Simulation summary

Calculations on SnNb2O6 (space group C2/c) with revPBE yield a formation energy per atom of -2.22 eV per atom.
With vdW-DF2, we obtain for bunsenite (nickel monoxide) a speed of sound for longitudinal waves of 6.51 km s⁻¹, a transverse speed of sound of 3.46 km s⁻¹ and a Debye temperature θD of 534 K. In the lab, it shows a longitudinal speed of sound of 6.58 km/s (298 K), a transverse speed of sound of 3.68 km/s (293 K) and a Debye temperature of 579 K (298 K, from elastic constants, sound velocities).